YSc2Au3 (P4/mmm) by DFT-PBEsol -> bulk modulus 109 GPa
Mo4Si3Ge (C2/m) by DFT-PBEsol (remark: doubtful: it relaxed to a cell whose proportions differ from the given one's by over 8%) -> lowest optical phonon at the zone centre (negative if imaginary) 115.0 cm⁻¹
alpha-KrF2 by r2SCAN+D3(BJ) -> theoretical smallest direct gap 3.677 eV
CsRbKIrBr6 (F-43m) by DFT-PBEsol -> mean electron effective mass 0.57 m_e